formula; space group; case; theory; remark; result
Sr2GaTaO6; I4/m; -; DFT-HSE06; -; calculated least direct gap 5.69 eV
Li2ZnGeO2NF; P222_1; temperature: 300; Boltzmann equation in PET-MAD, on a structure that the potential relaxed and DFT didn't; -; "share of the lattice thermal conductivity that is tunnelling between modes at 300 K by the Boltzmann equation in a learned potential 1.69 %; share of the heat-carrying phonons' scattering that is by four-phonon collisions at 300 K by the Boltzmann equation in a learned potential 4.4 %; free path beyond which half of the heat is carried at 300 K by the Boltzmann equation in a learned potential 82.2 nm; lattice thermal conductivity along a at 300 K by the Boltzmann equation in a learned potential 23.56 W/(m K); lattice thermal conductivity along b at 300 K by the Boltzmann equation in a learned potential 7.28 W/(m K); lattice thermal conductivity along c at 300 K by the Boltzmann equation in a learned potential 24.72 W/(m K)"
WReS3Br; P-1; -; r2SCAN+rVV10; -; volume 19.7 Å³/atom
wurtzite BeO; P63mc; -; r2SCAN, for one domain at 0 K; -; size of the longitudinal piezoelectric coefficient d along c 0.6 pC/N
AlW(BO3)2; R-3; temperature: 300, grain: 20, mass of: Al, mass: 183.8; Boltzmann equation in r2SCAN+U, with Al's mass set to 183.8; without scattering by spins; "lattice thermal conductivity along b at 300 K by the Boltzmann equation in r2SCAN+U, with one element's mass changed 28.70 W/(m K); lattice thermal conductivity along c at 300 K by the Boltzmann equation in r2SCAN+U, with one element's mass changed 22.55 W/(m K); mean lattice thermal conductivity in grains of 20 nm at 300 K by the Boltzmann equation in r2SCAN+U, with one element's mass changed 5.86 W/(m K)"
VO2; I4/m; (310) surface; DFT-r2SCAN; -; surface energy 0.52 J/m2
ScInMoO6; Pnc2; -; Meep, on r2SCAN with the gap of HSE06; -; "wire-grid extinction ratio at 248 nm 39.5 dB; wire-grid transmittance at 248 nm 43 %"
BaPtSe3; P63/mmc; -; r2SCAN+rVV10; -; calculated band gap 0.24 eV
In4Se3S2; C2/m; -; r2SCAN+rVV10; -; net magnetic moment 0.00 μB/atom
Ge2SbAs3; Pmc2_1; -; Meep, on r2SCAN+rVV10 with the gap of HSE06; -; "wire-grid extinction ratio at 365 nm 62.9 dB; wire-grid transmittance at 365 nm 58 %"
Sr18NiTi8O36; Fmmm; -; DFT-r2SCAN; without LO-TO splitting; highest zone-center phonon frequency 826 cm-1
ScIn3Ti2Se10; C2/m; (131) surface plane; r2SCAN+rVV10; -; surface energy 0.43 J/m2
Au3AsS3; P-3m1; -; r2SCAN's bands fitted to HSE06's (with spin-orbit coupling); -; band gap of the bands used, in HSE06 with spin-orbit coupling 1.75 eV
perovskite LaLuO3; -; -; DFT-r2SCAN; -; "shear modulus 75 GPa; Young's modulus 193 GPa"
ScGeS3; P-31m; -; r2SCAN+rVV10; -; "density 3.23 g/cm³; energy above competing phases 56 meV/atom; cohesive energy 4.73 eV/atom"
AgScS2; R-3m; -; DFT-r2SCAN; -; net magnetic moment 0.00 μB/atom